DFT results

Formula & Symmetry & Case & Theory & Remark & Result \\
\hline
HgCd$_{2}$SeS$_{2}$ & Cmc2$_{1}$ & - & an optimally tuned hybrid (PBE-based, with a spin-orbit correction) & - & computed optimally tuned hybrid-functional separation between the lowest direct gap and the fundamental gap 0.00 eV \\
RbAgHfTe3 & P21/m & - & phonons at Γ and the response to a field (r2SCAN+rVV10) & - & static relative permittivity supplied to AMSET 16.4; effective phonon energy for polar optical scattering 16 meV \\
Ce$_{2}$Pt$_{8}$P (cerium platinum phosphide) & Amm2 & - & DFT-r2SCAN & - & mean atomic volume 18.4 Å³/atom \\
Ca$_{3}$MoO$_{6}$ (calcium molybdenum oxide) & P2$_{1}$/c & - & r2SCAN, of the electrons alone, at long wavelengths & - & double refraction 0.049; refractive index n 2.097 \\
CaNi(CO$_{3}$)$_{2}$ & R-3 & (10-14)-oriented surface & r2SCAN+U & - & E$_{surf}$ 0.56 J m-2 \\
Gd$_{3}$Cu$_{4}$P$_{4}$O$_{2}$ & I4/mmm & - & r2SCAN+U & the magnetic order is undecided & maximum on-site magnetic moment 7.00 μ_B; μ_0M_s 0.00 T; abs(P(E$_{F}$)) 0.00 %; E(lowest non-FM order) − E(FM) -4 meV per magnetic atom \\
Sc$_{4}$Te$_{4}$Se & I4/m & - & r2SCAN+rVV10 & - & shear elastic modulus 38 GPa; Young's modulus of elasticity 93 GPa \\
Ni5SbTe2 & I4/mmm & - & r2SCAN+rVV10 & - & D$_{calc}$ 8.24 g cm⁻³; signed distance to the hull of all other phases (positive above) -14 meV atom⁻¹; cohesion energy 4.24 eV per atom; N(E$_{F}$) 0.63 per eV per atom \\
NbO(AsO$_{4}$) & Cc & - & DFT-r2SCAN & without LO-TO splitting & highest Γ-point phonon frequency 1010 cm^-1 \\
LaAsP$_{4}$ & P2$_{1}$/m & (100)-oriented surface & DFT-r2SCAN & - & ionization energy 4.31 eV \\
ordered Mg$_{0.5}$Hg$_{0.5}$Te & I-42d & carriers: holes & PBEsol, with HSE06's band energies & - & acoustic-phonon contribution to the hole resistivity, to the nearest 5% 10 %; hole DOS effective mass from the HSE06 band structure 0.88 m_0 \\
BaNi$_{8}$P$_{4}$ (barium nickel phosphide) & I4/m & - & DFT-r2SCAN & - & mean atomic volume 13.5 Å³/atom \\
BaIrSi & P4/nmm & - & r2SCAN, from the Fermi surface & - & mean plasma energy ħω_p from r²SCAN 3.00 eV \\
intermetallic WAl$_{4}$ & Cm & - & DFT-r2SCAN & - & net magnetic moment μ 0.00 μB/atom \\
MnP-type PdGe & - & - & r2SCAN, from the Fermi surface & - & average plasma frequency 5.13 eV \\
SrGa$_{2}$P$_{2}$ (strontium gallium phosphide) & R-3m & - & G0W0 with spin-orbit coupling & - & computed electronic band gap 0.71 eV \\